Experiment gives unstrained Al2O3 (hR10, R-3c) a band gap of 8.7 eV (ceramic, >99% purity). When Al2O3 (R3m) (+1.2% biaxial strain in the (10-10) plane) is calculated with M06-SX, the computed band gap is 6.53 eV. We ran SCAN+rVV10 on La3AlC (Pm-3m) and found that its DOS within ~0.2 eV of EF is 0.620 states/eV per atom. We ran GGA-PBEsol on triclinic ZnGa2Se2Te2 (P1) (remark: doubtful) and found that its static relative permittivity is 12.6. When rhombohedral ordered CsRb0.5Na1.5As (R-3m) is calculated with r2SCAN+SOC (remark: doubtful), the orientationally averaged effective hole mass (harmonic average) is 2.121 m₀. When SrN3I (P21/m) is calculated with GGA-PBEsol, the lowest ω_opt(Γ) (< 0 if imaginary) is 55.41 1/cm, the ε∞ (isotropic average) is 3.957 and the polarization-averaged long-wavelength refractive index is 1.989. When trigonal H2P2ZrO6 (P-3m1) is calculated with SevenNet-l3i5+D3(BJ) (machine-learned potential), the lowest ω_opt(Γ) (< 0 if imaginary) is -54.28 1/cm. We ran rVV10 on rhombohedral Ba2AsPS6 (R3) and found that its V/N is 26.8 Å3/atom. When rhombohedral Ca2Pd3Au (R-3m) is calculated with PET-OMat-S (machine-learned potential), the E_form is -0.73 eV atom⁻¹. We ran r²SCAN on monoclinic WAlO4 (C2/m) and found that its Debye temperature from elastic wave velocities is 690.5 K. When monoclinic CuNiGe3O8 (Cm) ((100) in-plane biaxial strain of -0.75%) is calculated with r2SCAN+rVV10, the V/N is 10.1 Å3/atom. We ran GGA-PBEsol on rhombohedral ordered In0.8Ga0.2P0.2As0.8 (R3m) ((0001) in-plane biaxial strain of +4.5%) and found that its lowest ω_opt(Γ) (< 0 if imaginary) is 33.29 1/cm. When Rb3GaH6 (Fm-3m) is calculated with GGA-PBEsol (remark: doubtful), the orientationally averaged effective hole mass (harmonic average) is 1.484 m₀.